DFT results

1. RbCrCl3 in C2/c: DD-PBE0 (remark: not the ground state) calculated largest energy gap near the Fermi level 4.815 eV, calculated energy separation between the highest filled and lowest empty states 4.815 eV, largest local magnetic moment (spin contribution) 3.613 μB
2. BiAs3S6 in P2_1/m, no. 11, two-dimensional structure, 1 layer: rVV10 calculated lowest direct band-gap energy E_dir 0.953 eV
3. SrSbAsO6 (11-20) in P312, no. 149, 10.2 Å film: PBEsol+D3(BJ) IP 7.1 eV
4. BaIrGe in P213, (001) surface, 10.1 Å film: r2SCAN nearest-neighbor distance averaged over all atoms 2.604 angstrom, slab thickness d between the centres of the outermost atoms 9.000 angstrom, shortest interatomic distance 2.323 angstrom
5. Ca2RuZn6 (0001) in P-3m1, no. 164, 11.6 Å film: SG4 (remark: doubtful: it includes the strain energy of another functional's geometry) E_surf 1.0 J/m^2
6. Mg3S2Se in Immm, (010) surface, 5.3 Å film: HSE06 calculated energy band gap 3.4 eV
7. ZnN6 in C2, no. 5, Fe_Zn, 1 in 4: r2SCAN ΔE_sub 0.9 eV
8. Sc6NiGa5 (010) in Cmmm, no. 65, 6.9 Å film: r2SCAN nearest-neighbor distance averaged over all atoms 2.832 angstrom, slab thickness d between the centres of the outermost atoms 5.031 angstrom, shortest interatomic distance 2.796 angstrom
9. YScPd4Sn2 (11-20) in R-3m, no. 166, 4.6 Å film: PBEsol E_surf 1.2 J/m^2
10. lanthanum lutetium oxide in P-6m2, no. 187: PBEsol elastic stiffness coefficient c44 32.17 GPa, ν_H 0.341, polycrystalline P-wave velocity 5.169 km s⁻¹, v_t (polycrystal) 2.540 km s⁻¹, θ_D from elastic constants 314.7 K
11. Sc10TaGe5 in Amm2, no. 38, far pair: mBEEF mean density of states in a window of roughly ±0.4 eV centred on E_F 0.725 states/eV per atom
12. Pb5Se2Te3 (100) in Immm, no. 71, 8.9 Å film: r2SCAN (remark: doubtful: the cells may differ in a second way, such as a distortion that only some of them made, so their differences needn't come from the stated change) E_surf 0.3 J/m^2